First-principles data

a free-standing (010) film of 6 cation layers cut from monoclinic (P21/c) ZrO2, with 3 H2O taken up on each face per 27 Å² cell | HSE06 on r2SCAN+rVV10 geometries (remark: not checked against measurements; some molecules are loosely bound and turn easily; sensitive to the arrangement of H; the k-mesh can miss a band edge) | electron affinity measured from the bulk E_C to the mean of the two surface vacuum levels 1.31 eV
unsupported 8-cation-layer Hf0.5Zr0.5O2 (-101) slab cleaved from the monoclinic P21/c phase, alternately stacked Hf and Zr planes, 1 × (3 O removed, 2 N put in their place) per side per 35 Å² cell | one-shot HSE06 on r2SCAN+rVV10 orbitals and geometries (remark: not checked against measurements; the k-mesh can miss a band edge) | electron affinity measured from the bulk E_C to the mean of the two surface vacuum levels 2.26 eV
isolated slab with 6 metal-atom layers built from bulk P42/nmc HfO2 in the (001) orientation, Miller indices based on a 3.6 × 3.6 × 5.2 Å unit cell, each surface carrying 1 extra O in peroxide form per 25 Å² cell | HSE06 on r2SCAN+rVV10 geometries (remark: not checked against measurements; it may have no barrier to the lower form; only metastable; the k-mesh can miss a band edge) | electron affinity χ referenced to the bulk CBM on the side with the higher vacuum level 2.81 eV | electron affinity (EA) based on the bulk conduction band edge, on the side where the vacuum level is lower 2.69 eV
freestanding GaN thin film with (11-20) orientation and 10 cation layers derived from the wurtzite structure (P63mc), each surface carrying 3 added H2O per 29 Å² | one-shot HSE06 on r2SCAN+rVV10 orbitals and geometries (remark: not checked against measurements; some molecules are loosely bound and turn easily; sensitive to the arrangement of H; the k-mesh can miss a band edge) | electron affinity χ referenced to the bulk CBM on the side with the higher vacuum level 3.27 eV | electron affinity (EA) based on the bulk conduction band edge, on the side where the vacuum level is lower 3.16 eV
anatase TiO2 (001) (bulk I41/amd, free-standing slab, 6 cation layers), 2×2 in-plane cell, uptake of 6 H2O per face per 57 Å² | r2SCAN+rVV10 (remark: not checked against measurements; some molecules are loosely bound and turn easily; sensitive to the arrangement of H; the k-mesh can miss a band edge) | electron affinity χ referenced to the bulk CBM on the side with the higher vacuum level 3.79 eV | electron affinity (EA) based on the bulk conduction band edge, on the side where the vacuum level is lower 3.72 eV
free-standing (110) film of 11 cation layers cut from zinc blende (F-43m) ZnO, indices in the a, b, c = 4.5, 4.5, 4.5 Å setting, adsorbate-free | r2SCAN+rVV10 (remark: not checked against measurements; the k-mesh can miss a band edge) | electron affinity measured from the bulk E_C to the mean of the two surface vacuum levels 5.12 eV